Simulation summary

| Compound | System | Theory | Remark | Integrated s spin density within the atom's PAW sphere [electrons] | n$_{p}$↑ − n$_{p}$↓ within the atomic PAW sphere [electrons] | l = 2 spin population in the atom's PAW augmentation sphere [electrons] |
|---|---|---|---|---|---|---|
| underdense amorphous InGaZnO$_{4}$ of density 5.53 g/cm³ | Zn atom (neighbours O at 1.89, 1.94, 2.07, 2.19 and 2.37 Å; nearest metal Ga at 2.92 Å; 3.93 Å from the defect) at interstitial H (charge 0; as H on metal; nearest metals Zn at 1.7 Å, Zn at 1.8 Å, Ga at 3.1 Å, Zn at 3.4 Å and Ga at 3.6 Å) | HSE06 on r2SCAN geometries | a learned potential made the glass; the structure isn't a minimum in HSE06; this form is never the stable one in HSE06 | -0.003 | -0.001 | 0.009 |